Calculated properties

We ran HSE06 on Cr on Ti's site in rutile TiO2 [P42/mnm] (charge +1, spin 1/2, about C1 symmetry, nucleus: Ti with 6 O at 1.90 to 2.01 Å, 2.94 Å from the atom with the most spin) (remark: hardly checked against measurements for such a metal) and found that its ⁴⁷Ti isotropic hyperfine coupling constant is -8.10 MHz and its ⁴⁷Ti anisotropic hyperfine coupling b (A∥ = a + 2b) is -0.59 MHz.